We ran DFT (r2SCAN) on a C interstitial in Al3Ru2 (I4/mmm) (CH4 and H2 partial pressures of 1 bar each, compound formation neglected) (remark: not checked against measurements) and found that its log10 of the solubility in C atoms per host atom (100 °C) is -31.8, its log10 of the solubility in C atoms per host atom (400 °C) is -15.5 and its log10 of the solubility in C atoms per host atom (800 °C) is -7.7.